Calculated properties

At the transition-state theory on r2SCAN+rVV10 level, HfCl4 adsorbed on a full inhibitor layer of tris(dimethylamino)(methyl)silane (bound by SiMe(NMe2)3 → SiC5H15N2* + C2H6N*; 1.3 per nm²) on bare tungsten(110) (cell footprint 1.48 nm²) (remark: not checked against measurements; with estimated vibrations) shows a Arrhenius activation energy of molecular desorption (250 °C) of 0.36 eV, a log10 of the prefactor of molecular desorption in s⁻¹ (250 °C) of 16.5, a log10 of the rate constant of molecular desorption in s⁻¹ (150 °C) of 12.1 and a log10 of the rate constant of molecular desorption in s⁻¹ (250 °C) of 13.0. According to transition-state theory on optB88-vdW//r2SCAN+rVV10, GaCl3 adsorbed on amorphous SiO2 surface bearing 4.1 OH groups per nm² (cell footprint 1.45 nm²) (remark: not checked against measurements; one patch of a glass that a learned potential made; the slab has a lower form) has a Arrhenius activation energy of molecular desorption (250 °C) of 1.17 eV, a log10 of the rate constant of molecular desorption in s⁻¹ (150 °C) of 3.0, a log10 of the rate constant of molecular desorption in s⁻¹ (250 °C) of 5.7, a log10 of the rate constant of molecular desorption in s⁻¹ (350 °C) of 7.5 and a log10 of the rate constant of molecular desorption in s⁻¹ (450 °C) of 8.8. At the transition-state theory on HSE06-D3(BJ)//r2SCAN+rVV10 level, tricarbonyl(1,3-cyclohexadiene)ruthenium adsorbed on monoclinic ZrO2(-111), hydroxylated (4.5 bridging OH per nm²) (cell footprint 1.33 nm²) (remark: not checked against measurements) shows a Arrhenius activation energy of molecular desorption (250 °C) of 0.89 eV, a log10 of the rate constant of molecular desorption in s⁻¹ (150 °C) of 7.7, a log10 of the rate constant of molecular desorption in s⁻¹ (250 °C) of 9.7, a log10 of the rate constant of molecular desorption in s⁻¹ (350 °C) of 11.1 and a log10 of the rate constant of molecular desorption in s⁻¹ (450 °C) of 12.0. At the transition-state theory on HSE06-D3(BJ)//r2SCAN+rVV10 level, MoCl5 adsorbed on a full inhibitor layer of butylphosphonic acid (bound by BuPO3H2 + OH* → PC4H10O3* + H2O; 3.3 per nm²), less one molecule per cell, on amorphous HfO2 surface bearing 6.7 OH groups per nm² (cell footprint 1.19 nm²) (remark: not checked against measurements; one patch of a glass that a learned potential made; with estimated vibrations) shows a Arrhenius activation energy of molecular desorption (400 °C) of 1.47 eV, a log10 of the rate constant of molecular desorption in s⁻¹ (250 °C) of 4.9, a log10 of the rate constant of molecular desorption in s⁻¹ (400 °C) of 8.1 and a log10 of the rate constant of molecular desorption in s⁻¹ (550 °C) of 10.1. According to transition-state theory on optB88-vdW//r2SCAN+rVV10, tetrakis(ethylmethylamido)hafnium adsorbed on amorphous Si2N2O slab bearing NH2 (1.7 nm⁻²), OH (3.4 nm⁻²) and NH (3.4 nm⁻²) (cell footprint 1.18 nm²) (remark: not checked against measurements; crowded by its periodic images; one patch of a glass that a learned potential made; the slab has a lower form) has a Arrhenius activation energy of molecular desorption (250 °C) of 1.47 eV, a log10 of the rate constant of molecular desorption in s⁻¹ (150 °C) of 4.8, a log10 of the rate constant of molecular desorption in s⁻¹ (250 °C) of 8.2, a log10 of the rate constant of molecular desorption in s⁻¹ (350 °C) of 10.5 and a log10 of the rate constant of molecular desorption in s⁻¹ (450 °C) of 12.1. At the transition-state theory on rev-vdW-DF2//r2SCAN+rVV10 level, bis(tert-butylimido)bis(dimethylamido)molybdenum adsorbed on TiN(100) (clean surface) (cell footprint 1.78 nm²) (remark: not checked against measurements) shows a Arrhenius activation energy of molecular desorption (250 °C) of 3.43 eV, a log10 of the rate constant of molecular desorption in s⁻¹ (150 °C) of -16.2, a log10 of the rate constant of molecular desorption in s⁻¹ (250 °C) of -8.3, a log10 of the rate constant of molecular desorption in s⁻¹ (350 °C) of -3.0 and a log10 of the rate constant of molecular desorption in s⁻¹ (450 °C) of 0.8. At the transition-state theory on r2SCAN+rVV10 level, MoO2Cl2 adsorbed on a full inhibitor layer of aniline (bound by aniline → C6H6N* + ½ H2; 1.9 per nm²) on bare Ru(0001) (1.57 nm² cell) (remark: not checked against measurements; with estimated vibrations) shows a Arrhenius activation energy of molecular desorption (400 °C) of 3.12 eV, a log10 of the prefactor of molecular desorption in s⁻¹ (400 °C) of 17.4, a log10 of the rate constant of molecular desorption in s⁻¹ (250 °C) of -12.7, a log10 of the rate constant of molecular desorption in s⁻¹ (400 °C) of -6.0 and a log10 of the rate constant of molecular desorption in s⁻¹ (550 °C) of -1.7. According to transition-state theory on HSE06-D3(BJ)//r2SCAN+rVV10, bis(ethylbenzene)molybdenum adsorbed on a full inhibitor layer of acetic acid (bound by AcOH + NH2* → C2H3O2* + NH3; 4.3 per nm²), less one molecule per cell, on amorphous Si3N4 with 4.3 NH2 and 4.3 NH per nm² (1.16 nm² cell) (remark: not checked against measurements; one patch of a glass that a learned potential made; the slab has a lower form; with estimated vibrations) has a Arrhenius activation energy of molecular desorption (250 °C) of 0.99 eV, a log10 of the rate constant of molecular desorption in s⁻¹ (150 °C) of 6.6, a log10 of the rate constant of molecular desorption in s⁻¹ (250 °C) of 8.9 and a log10 of the rate constant of molecular desorption in s⁻¹ (350 °C) of 10.4. At the transition-state theory on optB88-vdW//r2SCAN+rVV10 level, SiH4 adsorbed on amorphous Al2O3 with 7.2 OH per nm² (1.11 nm² cell) (remark: not checked against measurements; includes a surface proton's move; one patch of a glass that a learned potential made; the slab has a lower form) shows a Arrhenius activation energy of molecular desorption (250 °C) of 0.35 eV, a log10 of the rate constant of molecular desorption in s⁻¹ (150 °C) of 10.5, a log10 of the rate constant of molecular desorption in s⁻¹ (250 °C) of 11.3, a log10 of the rate constant of molecular desorption in s⁻¹ (350 °C) of 11.8 and a log10 of the rate constant of molecular desorption in s⁻¹ (450 °C) of 12.2. At the transition-state theory on rev-vdW-DF2//r2SCAN+rVV10 level, methylsilane adsorbed on bare Si(100), with buckled dimers (p(2×2)) (1.18 nm² cell) (remark: this method missed its lab check on desorption) shows a Arrhenius activation energy of molecular desorption (250 °C) of 0.46 eV, a log10 of the rate constant of molecular desorption in s⁻¹ (150 °C) of 10.1, a log10 of the rate constant of molecular desorption in s⁻¹ (250 °C) of 11.2, a log10 of the rate constant of molecular desorption in s⁻¹ (350 °C) of 11.9 and a log10 of the rate constant of molecular desorption in s⁻¹ (450 °C) of 12.4. At the transition-state theory on ωB97M-V//r2SCAN+rVV10 level, tetrakis(ethylmethylamido)hafnium adsorbed on amorphous Ta2O5 surface bearing 4.7 OH groups per nm² (cell footprint 1.27 nm²) (remark: not checked against measurements; crowded by its periodic images; one patch of a glass that a learned potential made; the slab has a lower form) shows a Arrhenius activation energy of molecular desorption (250 °C) of 2.07 eV, a log10 of the rate constant of molecular desorption in s⁻¹ (150 °C) of -2.4, a log10 of the rate constant of molecular desorption in s⁻¹ (250 °C) of 2.3, a log10 of the rate constant of molecular desorption in s⁻¹ (350 °C) of 5.5 and a log10 of the rate constant of molecular desorption in s⁻¹ (450 °C) of 7.8. According to transition-state theory on r2SCAN+rVV10, MoCl5 adsorbed on a full inhibitor layer of butylphosphonic acid (bound by BuPO3H2 → PC4H10O3* + ½ H2; 5.4 per nm²) on bare Cu(111) (1.48 nm² cell) (remark: not checked against measurements; the adsorbed precursor is ionized, so this holds only at about one per cell; with estimated vibrations) has a Arrhenius activation energy of molecular desorption (400 °C) of 0.89 eV, a log10 of the prefactor of molecular desorption in s⁻¹ (400 °C) of 16.8, a log10 of the rate constant of molecular desorption in s⁻¹ (250 °C) of 8.2, a log10 of the rate constant of molecular desorption in s⁻¹ (400 °C) of 10.2 and a log10 of the rate constant of molecular desorption in s⁻¹ (550 °C) of 11.4. According to transition-state theory on r2SCAN+rVV10, tetrakis(ethylmethylamido)hafnium adsorbed on bare platinum(111) (cell footprint 1.07 nm²) (remark: crowded by its periodic images; its electronic state is in doubt) has a Arrhenius activation energy of molecular desorption (250 °C) of 4.14 eV, a log10 of the prefactor of molecular desorption in s⁻¹ (250 °C) of 23.8, a log10 of the rate constant of molecular desorption in s⁻¹ (150 °C) of -25.6, a log10 of the rate constant of molecular desorption in s⁻¹ (250 °C) of -16.1, a log10 of the rate constant of molecular desorption in s⁻¹ (350 °C) of -9.8 and a log10 of the rate constant of molecular desorption in s⁻¹ (450 °C) of -5.2. At the transition-state theory on optB88-vdW//r2SCAN+rVV10 level, tetrakis(dimethylamido)titanium adsorbed on a full inhibitor layer of (dimethylamino)trimethylsilane (bound by SiMe3(NMe2) + H* → SiC3H9* + C2H7N; 3.4 per nm²), less one molecule per cell, on amorphous TiO2 surface bearing 4.1 OH groups per nm² (cell footprint 1.46 nm²) (remark: not checked against measurements; one patch of a glass that a learned potential made; with estimated vibrations) shows a Arrhenius activation energy of molecular desorption (250 °C) of 0.97 eV, a log10 of the rate constant of molecular desorption in s⁻¹ (150 °C) of 7.3, a log10 of the rate constant of molecular desorption in s⁻¹ (250 °C) of 9.5 and a log10 of the rate constant of molecular desorption in s⁻¹ (350 °C) of 11.0. According to transition-state theory on r2SCAN+rVV10, methoxo(methyl)bis(methylcyclopentadienyl)hafnium adsorbed on amorphous WO3 slab with a surface OH density of 4.1 per nm², modeling the native oxide on tungsten (cell footprint 1.46 nm²) (remark: not checked against measurements; one patch of a glass that a learned potential made) has a Arrhenius activation energy of molecular desorption (250 °C) of 1.27 eV, a log10 of the prefactor of molecular desorption in s⁻¹ (250 °C) of 21.2, a log10 of the rate constant of molecular desorption in s⁻¹ (150 °C) of 6.1, a log10 of the rate constant of molecular desorption in s⁻¹ (250 °C) of 9.0, a log10 of the rate constant of molecular desorption in s⁻¹ (350 °C) of 10.9 and a log10 of the rate constant of molecular desorption in s⁻¹ (450 °C) of 12.3.